Computed values

orthorhombic BaSrMgAsP in Cmc21 by r²SCAN+rVV10 -> electron occupation of the 5p subshell per barium atom 6.0, normalized first moment of the occupied Ba 5p projected density of states about the VBM -13.09 eV, electron occupation of the 4s subshell per arsenic atom 1.8, normalized first moment of the occupied As 4s projected density of states about the VBM -9.37 eV, electron occupation of the 4p subshell per arsenic atom 5.0, normalized first moment of the occupied As 4p projected density of states about the VBM -1.24 eV
orthorhombic potassium europium tantalum oxide K2EuTa5O15 in Pbam by r2SCAN -> electron occupation of the 3p subshell per potassium atom 6.0, normalized first moment of the occupied K 3p projected density of states about the VBM -11.62 eV, electron occupation of the 5d subshell per europium atom 1.0, normalized first moment of the occupied Eu 5d projected density of states about the VBM -3.05 eV, electron occupation of the 4f subshell per europium atom 6.3, normalized first moment of the occupied Eu 4f projected density of states about the VBM -1.14 eV
Ba2LaInSe4 in P2/m by r²SCAN+rVV10 -> electron occupation of the 5p subshell per barium atom 6.0, normalized first moment of the occupied Ba 5p projected density of states about the VBM -13.72 eV, electron occupation of the 5d subshell per lanthanum atom 1.7, electron occupation of the 4f subshell per lanthanum atom 0.2, normalized first moment of the occupied La 4f projected density of states about the VBM -2.36 eV, electron occupation of the 5s subshell per indium atom 1.9
triclinic C2H8Ag2ClN5O3S2 in P-1 by r²SCAN+rVV10 -> electron occupation of the 4d subshell per silver atom 9.9, normalized first moment of the occupied Ag 4d projected density of states about the VBM -2.62 eV, electron occupation of the 2p subshell per carbon atom 1.9, normalized first moment of the occupied C 2p projected density of states about the VBM -6.60 eV, electron occupation of the 2p subshell per oxygen atom 4.5, normalized first moment of the occupied O 2p projected density of states about the VBM -4.20 eV
monoclinic palladium platinum boride PdPt4B in C2/c by r2SCAN -> electron occupation of the 4d subshell per palladium atom 9.3, centroid of the occupied Pd 4d PDOS (E_F = 0) -2.42 eV, electron occupation of the 5d subshell per platinum atom 8.9, centroid of the occupied Pt 5d PDOS (E_F = 0) -3.41 eV, electron occupation of the 2p subshell per boron atom 2.4, centroid of the occupied B 2p PDOS (E_F = 0) -5.66 eV
monoclinic Sr4LaO(BO3)3 in Cm by r2SCAN -> electron occupation of the 2p subshell per oxygen atom 5.1, normalized first moment of the occupied O 2p projected density of states about the VBM -2.12 eV
Ag5AuGa2 in Immm by r2SCAN -> electron occupation of the 4p subshell per gallium atom 2.5, centroid of the occupied Ga 4p PDOS (E_F = 0) -3.78 eV
KCd2Zn2P3 in R-3m by r2SCAN -> electron occupation of the 3p subshell per potassium atom 6.0, centroid of the occupied K 3p PDOS (E_F = 0) -14.50 eV, electron occupation of the 4d subshell per cadmium atom 10, centroid of the occupied Cd 4d PDOS (E_F = 0) -8.83 eV, electron occupation of the 3d subshell per zinc atom 10, centroid of the occupied Zn 3d PDOS (E_F = 0) -7.63 eV
orthorhombic Cu-Au-Ga compound Cu4Au3Ga in Immm by r2SCAN -> electron occupation of the 3d subshell per copper atom 9.8, centroid of the occupied Cu 3d PDOS (E_F = 0) -2.70 eV, electron occupation of the 5d subshell per gold atom 9.7, centroid of the occupied Au 5d PDOS (E_F = 0) -5.22 eV, electron occupation of the 4s subshell per gallium atom 1.4, centroid of the occupied Ga 4s PDOS (E_F = 0) -6.77 eV
orthorhombic titanium molybdenum silicide Ti2MoSi6 in C222 by r2SCAN -> electron occupation of the 3d subshell per titanium atom 3.2, centroid of the occupied Ti 3d PDOS (E_F = 0) -2.07 eV, electron occupation of the 4d subshell per molybdenum atom 5.6, centroid of the occupied Mo 4d PDOS (E_F = 0) -2.99 eV, electron occupation of the 3p subshell per silicon atom 2.7, centroid of the occupied Si 3p PDOS (E_F = 0) -4.34 eV
trigonal Ni-Pt-Sn compound Ni2PtSn6 in P-31m by r2SCAN -> electron occupation of the 3d subshell per nickel atom 8.9, centroid of the occupied Ni 3d PDOS (E_F = 0) -2.01 eV, electron occupation of the 5d subshell per platinum atom 9.1, centroid of the occupied Pt 5d PDOS (E_F = 0) -3.51 eV, electron occupation of the 5s subshell per tin atom 1.6, centroid of the occupied Sn 5s PDOS (E_F = 0) -6.94 eV
monoclinic La-Pd-Au compound La3Pd3Au in C2/m by r2SCAN -> electron occupation of the 5d subshell per gold atom 9.6, centroid of the occupied Au 5d PDOS (E_F = 0) -5.12 eV
Ca2CoGa4Ge2 in I4/mmm by r2SCAN -> electron occupation of the 3d subshell per cobalt atom 8.1, centroid of the occupied Co 3d PDOS (E_F = 0) -1.46 eV, electron occupation of the 4s subshell per gallium atom 1.1, centroid of the occupied Ga 4s PDOS (E_F = 0) -6.62 eV, electron occupation of the 4p subshell per gallium atom 2.1, centroid of the occupied Ga 4p PDOS (E_F = 0) -4.00 eV
La2Mg4NiPd in Amm2 by r2SCAN -> electron occupation of the 4d subshell per palladium atom 9.4, centroid of the occupied Pd 4d PDOS (E_F = 0) -3.41 eV
orthorhombic Cd-Bi compound CdBi2 in Pnnm by r²SCAN+rVV10 -> electron occupation of the 4d subshell per cadmium atom 10, centroid of the occupied Cd 4d PDOS (E_F = 0) -9.12 eV, electron occupation of the 6s subshell per bismuth atom 1.9, centroid of the occupied Bi 6s PDOS (E_F = 0) -10.88 eV, electron occupation of the 6p subshell per bismuth atom 3.5, centroid of the occupied Bi 6p PDOS (E_F = 0) -2.49 eV
orthorhombic Rh-Cu-Al compound Rh5CuAl6 in Immm by r2SCAN -> electron occupation of the 4d subshell per rhodium atom 8.5, centroid of the occupied Rh 4d PDOS (E_F = 0) -3.39 eV, electron occupation of the 3d subshell per copper atom 9.7, centroid of the occupied Cu 3d PDOS (E_F = 0) -4.00 eV, electron occupation of the 3p subshell per aluminum atom 2.1, centroid of the occupied Al 3p PDOS (E_F = 0) -4.63 eV